[PBEsol on HSE06 geometries] Si, gallium–vacancy pair, charge -1, spin 1, about C3v symmetry, nucleus: Ga with 3 Si at 2.39 Å, part of the defect, 3.73 Å from the atom with the most spin (remark: the isotropic part lacks core polarization): isotropic hf interaction constant a of ⁶⁹Ga = -8.12 MHz, axial hyperfine coupling constant b of ⁶⁹Ga (with A∥ = a + 2b) = -2.48 MHz
[r²SCAN on HSE06 geometries] GaInO₄Zn (#10), vacancy on the zinc sublattice paired with a gallium antisite on the zinc site, Ga and Zn ordered in rows, charge 0, spin 1/2, about Cs symmetry, nucleus: Ga with 5 O at 1.86 to 2.15 Å, 4.47 Å from the atom with the most spin, mean of 2 alike (remark: this charge is never the stable one; the isotropic part lacks core polarization; in a test radical the isotropic part was over 25% off the all-electron value): isotropic hf interaction constant a of ⁶⁹Ga = -10.4 MHz, axial hyperfine coupling constant b of ⁶⁹Ga (with A∥ = a + 2b) = 0.40 MHz
[r²SCAN on HSE06 geometries] wurtzite GaN (P63mc), As on N's site next to a vacancy of Ga, charge -2, spin 1/2, about Cs symmetry, nucleus: Ga with 3 N at 1.95 to 1.97 Å and 1 As at 2.36 Å, 2.36 Å from the atom with the most spin, mean of 2 alike (remark: the isotropic part lacks core polarization; in a test radical the isotropic part was over 25% off the all-electron value): isotropic hf interaction constant a of ⁶⁹Ga = 77.0 MHz, axial hyperfine coupling constant b of ⁶⁹Ga (with A∥ = a + 2b) = 11.4 MHz
[hybrid DFT (HSE06)] zinc-blende GaAs (F-43m), vacancy of As next to interstitial H, charge +1, spin 1/2, about Cs symmetry, nucleus: Ga with 4 As at 2.45 to 2.46 Å, 4.08 Å from the atom with the most spin (remark: this charge is never the stable one; the isotropic part lacks core polarization): isotropic hf interaction constant a of ⁶⁹Ga = 108 MHz, axial hyperfine coupling constant b of ⁶⁹Ga (with A∥ = a + 2b) = 6.63 MHz
[r²SCAN on HSE06 geometries] β-Ga₂O₃ (#12), vacancy on the gallium sublattice paired with gallium-site aluminum, charge -1, spin 1, on the Ga site with 4 O at a mean 1.84 Å and the Ga site with 4 O at a mean 1.84 Å, about C2h symmetry, nucleus: Ga with 4 O at 1.82 to 1.88 Å, 3.23 Å from the atom with the most spin, mean of 4 alike (remark: the isotropic part lacks core polarization; in a test radical the isotropic part was over 25% off the all-electron value): isotropic hf interaction constant a of ⁶⁹Ga = -1.82 MHz, axial hyperfine coupling constant b of ⁶⁹Ga (with A∥ = a + 2b) = 0.20 MHz
[DD-PBE0 on HSE06 geometries] GaP, vacancy on the phosphorus sublattice, charge 0, spin 1/2, about Cs symmetry, nucleus: Ga with 4 P at 2.36 to 2.37 Å, 3.92 Å from the atom with the most spin, mean of 2 alike (remark: this charge is never the stable one; the isotropic part lacks core polarization): isotropic hf interaction constant a of ⁶⁹Ga = 60.7 MHz, axial hyperfine coupling constant b of ⁶⁹Ga (with A∥ = a + 2b) = 3.48 MHz